Calculated properties

We ran r²SCAN+rVV10 on tetragonal Ni1 S5 Ti1 Y1 (space group P4/nmm) and found that its net moment is 0.03 μB/atom.
We ran r²SCAN+rVV10 on monoclinic Cu2 Hg2 Se5 Sn1 (space group P2_1) and found that its net moment is 0.00 μB/atom.
When orthorhombic Cl1 Cr1 N1 (space group Pmmn) is calculated with r²SCAN+rVV10 (remark: the magnetic order is undecided), the net moment is 0.67 μB/atom.
We ran DFT (PBEsol) on orthorhombic Ca4 Li1 N4 Ni3 (space group Pccm) (remark: the magnetic order is undecided) and found that its net moment is 0.00 μB/atom.
We ran r²SCANh on Li2Cr2B4O9(OH)3 (space group P1) and found that its net moment is 0.00 μB/atom.
We ran r2SCAN meta-GGA on perovskite LaRhO3 and found that its net moment is 0.00 μB/atom.
We ran r²SCAN+U on orthorhombic Cs1 Fe1 O2 (space group P2_12_12_1) and found that its net moment is 0.00 μB/atom.
We ran HSE06 hybrid DFT on rhombohedral Bi1 Ir1 K1 Mg1 O6 (space group R3) (remark: the magnetic order is undecided) and found that its net moment is 0.00 μB/atom.